First-principles data

Compound  Space group  System  Functional  Remark  Result
alpha-quartz SiO2  P3221  Ga on Si's site next to P on Si's site, charge 0, atom: Ga with 4 O at 1.78 to 1.90 Å, part of the defect  HSE06 ΔSCF on r2SCAN geometries  such values missed their lab check, which had only other elements  Ga 2p core-level shift with respect to Ga_Si in the -1 charge state 1.36 eV
InAs (indium monoarsenide)  -  gallium dopant on an indium site (Ga_In), electrically neutral, 1x10^20 defects/cc  PBEsol (partly with r2SCAN force constants) + T-matrix and Boltzmann transport  the same calculation in r2SCAN missed its lab check; the host's gap nearly or wholly closes in this functional  average phonon-defect scattering rate at 0.5 THz due to force-constant changes only 0.016 ns⁻¹; average phonon-defect scattering rate at 1 THz due to force-constant changes only 0.69 ns⁻¹; average phonon-defect scattering rate at 1.5 THz due to force-constant changes only 16 ns⁻¹; average phonon-defect scattering rate at 2 THz due to force-constant changes only 16 ns⁻¹
bare a-InGaZnO4 surface  -  surface O atom (bonded to O, Zn and In; 2.6 Å below the adsorbate-free surface's top heavy atom) beside reacted F2 (split into F (on Ga and Zn) and F (on Zn)), adsorbate coverage of 0.86 per nm²  r2SCAN+rVV10  one small patch, and a learned potential made the glass; other products may be lower  d(O–O) 1.49 Å; O–Zn bond length 2.05 Å; O–In bond length 2.08 Å
[1-210] symmetric tilt grain boundary with (50-52) boundary plane in hcp Ru  -  -  RPBE  not checked against measurements  work of separation 4.15 J/m2
a-InZnO (In:Zn = 1:1)  -  O atom (neighbours Zn at 1.98 Å (which has 4 O), In at 2.14 Å (5 O), In at 2.15 Å (5 O), In at 2.22 Å (5 O); 2.43 Å from the defect) at an O vacancy holding one H (charge +1; as H on metal; the missing O was bonded to 4 In; nearest metals In at 2.1 Å, In at 2.1 Å, In at 2.4 Å, In at 2.5 Å and In at 3.6 Å)  LAK ΔSCF on r2SCAN geometries  not checked against measurements; a learned potential made the glass; without the cell's charged background, about 0.2 eV higher per unit of positive charge  O 1s XPS binding energy shift vs. the mean over O atoms in the defect-free film 0.07 eV
clean Cu2O(111) surface  -  ordered monolayer of the thiol C11H22S (R-SH → RS* + H*, R = undec-10-enyl, H* on a surface anion), 4.84 molecules/nm², 3 per cell  rev-vdW-DF2  not checked against measurements; a non-stoichiometric surface may be more stable; the molecules pull a cation off the surface, and may etch it  monolayer formation energy per molecule from the uncoated substrate and the vapor (negative values favorable) -2.42 eV; energy change per unit area on reaction of the gas with the uncoated surface (negative if energy is released) -11.7 eV/nm²
reaction Ti(Cp)* + H* → Ti* + CpH* on Al-terminated γ-TiAl(110)  -  -  harmonic transition-state theory on RPBE//rev-vdW-DF2  only an estimate, as no saddle converged  log10 of the site-normalized forward rate constant in s⁻¹ at unit coverages, 200 °C -16.4; log10 of the site-normalized forward rate constant in s⁻¹ at unit coverages, 300 °C -11.2; log10 of the site-normalized forward rate constant in s⁻¹ at unit coverages, 400 °C -7.5; log10(k_rev/s⁻¹) at 300 °C, per site at unit coverages 13.0
CaSi2  R-3m  jump of one host Ca atom into a neighboring Ca vacancy, 3.87 Å jump with fractional vector 0, 1, 0  LAK + a wind-force scattering model  the same calculation in r2SCAN missed its lab check; the scattering model may not suit this case; may be far off, as the crystal has few carriers  K (= Z*w·ρ, j ∥ jump direction, negative along the electron flow) 63 μΩ-cm